Simulation summary

CoIrF6 (space group P3); GGA-PBEsol; spin polarisation in the vicinity of the Fermi level: -52.10 %; largest local spin magnetic moment μ_spin: 2.647 μB
Ca3PbSn2O9 (space group #164); MACE-MPA-0 (machine-learned potential) (remark: without LO-TO splitting); ω_max(Γ): 784 cm-1
Sc3AlSe3S3 (space group R3); PBE0; calculated bandgap energy: 2.83 eV
Sb3InTe6 (space group R-3m), R-3m order with 0% unlike pairs; r2SCAN+D3(BJ); cell volume per atom: 32.1 Å^3/atom
titanium(IV) sulfide (TiS2) (space group #137); HSE06+D3(BJ); calculated direct band gap: 2.655 eV
Mg3Y3PtAgAl (space group P-6); MACE-MPA-0 (machine-learned potential); cell volume per atom: 23.1 Å^3/atom
Fe3Ni5 (space group R-3m); GGA-PBEsol; DOS within ~0.2 eV of EF: 0.887 states/eV per atom; spin polarisation in the vicinity of the Fermi level: -48.20 %; largest local spin magnetic moment μ_spin: 2.486 μB
YScTaNbO8 (space group #3); r2SCAN+rVV10; calculated bandgap energy: 4.12 eV
NbCo4Ti5 (space group #123), at 6 gigapascals; CHGNet 0.3.0 (machine-learned potential); cell volume per atom: 13.6 Å^3/atom
Ag2SbInTe4 (space group #5); HSE06; mass density: 5.569 g/cm3; average distance from each atom to its closest neighbor: 2.834 Å; unit-cell edge length a: 9.330 Å; b: 13.18 Å; lattice parameter c: 6.599 Å; lattice parameter β (conventional cell): 135.0 deg
YPd2Ge2 (space group #129); PET-OMat-S (machine-learned potential); elastic stiffness constant C44: 31.20 GPa; Poisson's ratio (Hill): 0.389; speed of sound (longitudinal, polycrystalline): 4.273 km/s; speed of sound (shear waves, polycrystal): 1.821 km/s; elastic-constant Debye temperature TD: 230.9 K
SrVCoP2 (space group #119); MACE-MPA-0 (machine-learned potential); Hill-averaged shear modulus GH: 31.43 GPa; Hill Young's modulus EH: 81.98 GPa; elastic stiffness constant C11: 127.9 GPa; elastic stiffness constant C12: 46.44 GPa; elastic stiffness constant C13: 50.27 GPa; elastic stiffness constant C33: 86.85 GPa
Mg3Ga2O6 (space group #160), in the Mg3In2O6 lattice; evGW@r2SCAN; calculated direct band gap: 3.945 eV
Y5Nb2O12 (space group #12), (001)-plane biaxial strain: -1%; MACE-MPA-0 (machine-learned potential); E_strained − E_unstrained: 2.311 meV per atom; mean in-plane stress (negative in compression): -2.746 GPa
NaGeBiTe3 (space group P3m1), -1% uniaxial strain along [0001]; SCAN; directionally averaged hole effective mass (harmonic mean): 0.450 m₀
Ca2Ag2Ni7Au (space group Pm); MACE-MPA-0 (machine-learned potential); formation energy per atom: -0.11 eV/atom